Computed values

crystal, symmetry, case, theory, result
Sn₂ZnO₃, -, "sheet, +4% equibiaxial in-plane strain", GGA-PBE, lowest optical phonon at the zone centre (negative if imaginary) 38.08 cm⁻¹
Pt₂Pd₂GeSi, "Cm, #8", "uniaxial strain ∥ [010]: +2.4%, transverse dimensions constant", GGA-PBEsol, "density of states within about 0.4 eV of the Fermi level 0.356 states/eV per atom; energy relative to the unstrained cell 7.042 meV/atom; uniaxial stress, positive in tension 5.626 GPa"
BiSbTe₃, -, "sheet, +1.6% equibiaxial in-plane strain", MACE-MPA-0 (machine-learned potential), "energy relative to the unstrained cell 3.348 meV/atom; mean in-plane stress, positive in tension 0.976 N/m"
Ba₂LaAg₅Se₆, "C2/m, #12", -, GGA-PBEsol, calculated band gap 1.10 eV